Simulation summary

RbCsSc2S4 (P-6m2, no. 187)
functional: DFT-r2SCAN
volume: 25.1 A^3/atom

RhCu5 (P4/mmm, no. 123)
functional: DFT-HSE06
volume: 12.3 A^3/atom